Ir6ZrHfB (space group F-43m, No. 216) was studied in r2SCAN, where its DOS near EF (about ±0.4 eV) equals 0.359 states/eV per atom and its excess enthalpy over a mechanical mixture of Fm-3m Zr2Ir6B and Fm-3m Hf2Ir6B equals 0.692 meV atom⁻¹.

Within r²SCAN-L, a neutral Sb vacancy (5-fold site) in Sr2Ir4InSb3 (space group P-4m2) (40-atom cell) is found to have a DOS near EF (about ±0.4 eV) of 0.549 states/eV per atom.

SnCa4P (space group P4/mmm, No. 123) was studied in TM, where its DOS near EF (about ±0.4 eV) equals 0.383 states/eV per atom.

A neutral Rh vacancy in CaPdRhGe2 (space group I-4m2) (25-atom cell) was studied in r2SCAN, where its DOS near EF (about ±0.4 eV) equals 0.470 states/eV per atom.

Within r²SCAN+SOC, zirconium on the hafnium site in hexagonal HfB2 (substituted fraction x = 1/8) is found to have a DOS near EF (about ±0.4 eV) of 0.094 states/eV per atom.

Platinum on the copper site in CuAg5 (space group Amm2, No. 38) (substituted fraction x = 1/6) was studied in LDA, where its DOS near EF (about ±0.4 eV) equals 0.280 states/eV per atom.

Nb2SrKO6 (space group Cmmm, No. 65) was studied in PBEsol, where its DOS near EF (about ±0.4 eV) equals 0.177 states/eV per atom.

Within r2SCAN, AlGa3La3 (space group P-1, No. 2) is found to have a DOS near EF (about ±0.4 eV) of 0.652 states/eV per atom.

Selenium on the oxygen site in VO2(R) (doped with 25% selenium) was studied in r2SCAN, where its DOS near EF (about ±0.4 eV) equals 0.423 states/eV per atom, its near-EF spin polarization equals 80.98 %, its total spin magnetic moment of the cell equals 2.016 μ_B and its maximum site-projected spin moment equals 1.101 μ_B.

Tantalum on the silver site in φ-In2Ag (substituted fraction x = 1/8) was studied in LDA, where its DOS near EF (about ±0.4 eV) equals 0.480 states/eV per atom.

Within HSE06, Mo3TiN4 (space group P63/mmc, No. 194) is found to have a DOS near EF (about ±0.4 eV) of 0.373 states/eV per atom, an arithmetic mean of the Voigt and Reuss shear moduli of 177.9 GPa, a Young's modulus E in the Hill approximation of 460.2 GPa, an elastic constant C11 of 513.6 GPa, an elastic constant C12 of 315.1 GPa and an elastic constant C13 of 211.6 GPa.

Within vdW-DF3-opt2, Pb substituting for Ga in La2GaAl5 (space group Amm2) (1 in 4) is found to have a DOS near EF (about ±0.4 eV) of 0.332 states/eV per atom.

Within HSE06, arsenic on the germanium site (next to 2 Ge, 4 Mo and 5 Ti) in Mo2Ti4Ge5 (space group C2/c, No. 15) (substituted fraction x = 1/20) is found to have a DOS near EF (about ±0.4 eV) of 0.431 states/eV per atom.

A neutral palladium interstitial in GaPdLa (space group P-6m2, No. 187) (36-atom supercell) was studied in r2SCAN, where its DOS near EF (about ±0.4 eV) equals 0.697 states/eV per atom.

Within PBEsol, a neutral vacancy on the nickel sublattice in GaNiRuMg (space group F-43m, No. 216) (32-atom supercell) is found to have a DOS near EF (about ±0.4 eV) of 0.508 states/eV per atom.

Within HSE03, PdNiSn4 (space group P21/c) is found to have a DOS near EF (about ±0.4 eV) of 0.308 states/eV per atom.

Strontium on the potassium site in NiLiK2F6 (space group Fm-3m, No. 225) (substituted fraction x = 1/6) was studied in PBEsol, where its DOS near EF (about ±0.4 eV) equals 0.371 states/eV per atom, its near-EF spin polarization equals 10.37 %, its total spin magnetic moment of the cell equals 4.643 μ_B and its maximum site-projected spin moment equals 1.789 μ_B.

Neutral antisite zirconium on the tin sublattice in SnInAuZr (space group Pmmm, No. 47) (32-atom supercell) was studied in r2SCAN, where its DOS near EF (about ±0.4 eV) equals 0.444 states/eV per atom.

A neutral vacancy on the molybdenum sublattice in SnMo6Se8 (space group R-3, No. 148) (30-atom supercell) was studied in GFN1-xTB (tight binding), where its DOS near EF (about ±0.4 eV) equals 0.835 states/eV per atom.

Within PBEsol, gallium on the molybdenum site in Cr3Si-type PtMo3 (substituted fraction x = 1/24) is found to have a DOS near EF (about ±0.4 eV) of 0.958 states/eV per atom.

NiMg11Sr (space group C2/m, No. 12) was studied in HSE06, where its DOS near EF (about ±0.4 eV) equals 0.455 states/eV per atom.

Within N12, gallium on the indium site in InHfMg2 (space group P4/mmm, No. 123) (substituted fraction x = 1/8) is found to have a DOS near EF (about ±0.4 eV) of 0.434 states/eV per atom.

Within PBEsol, indium on the copper site in η-Cu2Ti4O (substituted fraction x = 1/8) is found to have a DOS near EF (about ±0.4 eV) of 0.879 states/eV per atom, a total spin magnetic moment of the cell of 0.000 μ_B and a maximum site-projected spin moment of 0.000 μ_B.

Within PBEsol, neutral antisite niobium on the palladium sublattice (site 2 of 4) in Pd9NbHf2 (space group P4/mmm, No. 123) (24-atom supercell) is found to have a DOS near EF (about ±0.4 eV) of 0.629 states/eV per atom.

Within r2SCAN, InRh4Ti2Hf (space group C2/m, No. 12) is found to have a DOS near EF (about ±0.4 eV) of 0.806 states/eV per atom.

Potassium on the barium site in Al4Ba (space group I4/mmm, No. 139) (doped with 20% potassium) was studied in PBEsol+D3(BJ), where its DOS near EF (about ±0.4 eV) equals 0.264 states/eV per atom.

Within WC, SrAu2In (space group R-3m) is found to have a DOS near EF (about ±0.4 eV) of 0.453 states/eV per atom.

Within r2SCAN, germanium on the aluminum site in AlNb4C2P (space group P-6m2, No. 187) (substituted fraction x = 1/4) is found to have a DOS near EF (about ±0.4 eV) of 0.376 states/eV per atom.

Lead on the antimony site in IrHf6Sb2 (space group P31m, No. 157) (substituted fraction x = 1/6) was studied in r²SCAN+SOC, where its DOS near EF (about ±0.4 eV) equals 0.625 states/eV per atom.

Within PBEsol, hafnium on the zirconium site (14-fold site) in Zr3Sb4 (space group I4/mmm, No. 139) (substituted fraction x = 1/15) is found to have a DOS near EF (about ±0.4 eV) of 0.525 states/eV per atom.

Lead on the titanium site (11-fold site) in SnTi2 (space group P63/mmc, No. 194) (substituted fraction x = 1/24) was studied in LDA, where its DOS near EF (about ±0.4 eV) equals 1.010 states/eV per atom.

Nb6PtAl (space group Pm-3) was studied in r2SCAN, where its DOS near EF (about ±0.4 eV) equals 1.133 states/eV per atom.